First-principles data

r²SCAN predicts that Ca3ZnSn2 (Pnma) has a mean atomic volume of 29.1 Å³ per atom.